Computed values

Within r2SCAN, AgZn4Al7 (P-3m1) is found to have an average Bader volume of Ag of 18.9 Å3, an average Bader volume of Zn of 16.9 Å3 and an average Bader volume of Al of 14.4 Å3.
Within r²SCAN+rVV10, CsRu(NH3)6(ClO4)2Cl2 (R-3) is found to have an average Bader volume of Cs of 36.0 Å3, an average Bader volume of Ru of 12.9 Å3, an average Bader volume of O of 17.1 Å3, an average Bader volume of N of 14.0 Å3, an average Bader volume of H of 3.4 Å3 and an average Bader volume of Cl of 20.0 Å3.
titanium nickel silicide (Ti3Ni12Si) (P4/mmm) was studied in r2SCAN, where its average Bader volume of Ti equals 8.8 Å3, its average Bader volume of Ni equals 11.7 Å3 and its average Bader volume of Si equals 11.1 Å3.
BaZrIr intermetallic (P4/nmm) was studied in r2SCAN, where its average Bader volume of Ba equals 31.2 Å3, its average Bader volume of Zr equals 16.0 Å3 and its average Bader volume of Ir equals 38.0 Å3.
Zr6SiBi2 (P-62m) was studied in r2SCAN, where its average Bader volume of Zr equals 18.6 Å3, its average Bader volume of Si equals 24.7 Å3 and its average Bader volume of Bi equals 33.3 Å3.
HgGa2TeS3 (P1) was studied in r²SCAN+rVV10, where its average Bader volume of Hg equals 25.5 Å3, its average Bader volume of Ga equals 13.8 Å3, its average Bader volume of Te equals 35.8 Å3 and its average Bader volume of S equals 28.3 Å3.
τ7-Al3Fe2Si3 was studied in r2SCAN, where its average Bader volume of Fe equals 17.4 Å3, its average Bader volume of Al equals 6.2 Å3 and its average Bader volume of Si equals 16.8 Å3.
Rh2Pd2Pt3 intermetallic (C2/m) was studied in r2SCAN, where its average Bader volume of Rh equals 13.8 Å3, its average Bader volume of Pd equals 13.9 Å3 and its average Bader volume of Pt equals 16.1 Å3.
Within r2SCAN, silver chromium oxide (Ag2Cr2O7) (C2/m) is found to have an average Bader volume of Ag of 18.2 Å3, an average Bader volume of Cr of 7.3 Å3 and an average Bader volume of O of 15.3 Å3.
Sb3O4F (Cc) was studied in r2SCAN, where its average Bader volume of Sb equals 21.7 Å3, its average Bader volume of O equals 14.9 Å3 and its average Bader volume of F equals 17.2 Å3.
C22H28CuN2O10 (P-1) was studied in r²SCAN+rVV10, where its average Bader volume of N equals 11.1 Å3, its average Bader volume of H equals 6.2 Å3, its average Bader volume of Cu equals 9.2 Å3, its average Bader volume of C equals 8.7 Å3 and its average Bader volume of O equals 15.4 Å3.
Within r²SCAN+U, NaUO5P (C2/c) is found to have an average Bader volume of Na of 9.8 Å3, an average Bader volume of U of 17.6 Å3, an average Bader volume of P of 2.9 Å3 and an average Bader volume of O of 17.5 Å3.
Zr6MoZn5 intermetallic (Cmmm) was studied in r2SCAN, where its average Bader volume of Zr equals 16.3 Å3, its average Bader volume of Mo equals 24.1 Å3 and its average Bader volume of Zn equals 19.9 Å3.
yttrium magnesium selenide (Y6MgSe8) (Fm-3m) was studied in r²SCAN+rVV10, where its average Bader volume of Y equals 15.7 Å3, its average Bader volume of Mg equals 6.2 Å3 and its average Bader volume of Se equals 33.8 Å3.
Sn4GeS5 (I4) was studied in r2SCAN, where its average Bader volume of Sn equals 22.8 Å3, its average Bader volume of Ge equals 18.3 Å3 and its average Bader volume of S equals 26.5 Å3.
Within r2SCAN, Fe5Ni6Ir intermetallic (Immm) is found to have an average Bader volume of Fe of 10.5 Å3, an average Bader volume of Ni of 11.4 Å3 and an average Bader volume of Ir of 16.7 Å3.
Within r²SCAN+U, lithium lead plutonium oxide (LiPbPuO5) (C2/c) is found to have an average Bader volume of Li of 3.3 Å3, an average Bader volume of Pb of 23.6 Å3, an average Bader volume of Pu of 13.1 Å3 and an average Bader volume of O of 16.4 Å3.
strontium magnesium phosphide (Sr2MgP2) (Ibam) was studied in r²SCAN+rVV10, where its average Bader volume of Sr equals 20.7 Å3, its average Bader volume of Mg equals 6.2 Å3 and its average Bader volume of P equals 42.0 Å3.
Within r²SCAN+rVV10, strontium lanthanum gold sulfide (SrLaAuS3) (P21/m) is found to have an average Bader volume of Sr of 18.8 Å3, an average Bader volume of La of 20.7 Å3, an average Bader volume of Au of 21.7 Å3 and an average Bader volume of S of 29.5 Å3.
Within r2SCAN, KTlCdF4 (I4mm) is found to have an average Bader volume of K of 20.4 Å3, an average Bader volume of Tl of 30.2 Å3, an average Bader volume of Cd of 13.4 Å3 and an average Bader volume of F of 16.0 Å3.
Sr2IrC (Immm) was studied in r²SCAN+rVV10, where its average Bader volume of Sr equals 33.3 Å3, its average Bader volume of Ir equals 36.6 Å3 and its average Bader volume of C equals 13.8 Å3.
Ag8GeTe6 (Pmn21) was studied in r²SCAN+rVV10, where its average Bader volume of Ag equals 21.7 Å3, its average Bader volume of Ge equals 18.6 Å3 and its average Bader volume of Te equals 32.8 Å3.
IrGa2Al6 intermetallic (P-62m) was studied in r2SCAN, where its average Bader volume of Ir equals 36.8 Å3, its average Bader volume of Ga equals 26.2 Å3 and its average Bader volume of Al equals 9.8 Å3.
Ba2InTiS5 (Cmc21) was studied in r²SCAN+rVV10, where its average Bader volume of Ba equals 25.5 Å3, its average Bader volume of In equals 17.7 Å3, its average Bader volume of Ti equals 11.1 Å3 and its average Bader volume of S equals 29.1 Å3.